Simulation summary

| Formula | System | Functional | Remark | Minimum Hirshfeld spin population on a single CO ligand | Highest CO ligand spin population (Hirshfeld) |
|---|---|---|---|---|---|
| gaseous Cr(C6H6)(CO)3⁻ | doublet, anion of: (benzene)tricarbonylchromium | ωB97X-D3(BJ) | the ion is at best metastable | -0.03 | 0.02 |